Computed values

crystal  space group  functional  result
BaRh$_{2}$Ge$_{2}$  I4/mmm, No. 139  HSE06  calculated bandgap 0.00 eV
Cu$_{2}$Ge  P4/nmm, No. 129  r2SCAN  unscreened free-carrier plasma energy ħω_p 8.19 eV; smallest eigenvalue of the unscreened plasma frequency tensor 7.29 eV; lowest bulk plasmon energy 16.71 eV; plasmonic quality factor −ε$_{1}$/ε$_{2}$ at 633 nm 1.7; opaque-surface solar absorptance α$_{sol}$ 24 %; visible light transmission (VLT) through a 10 nm film 41 %